{"formula": "rhombohedral HfCa4O6", "sg": "R-3c", "xc": "HSE", "calculated min. direct gap [eV]": 5.47}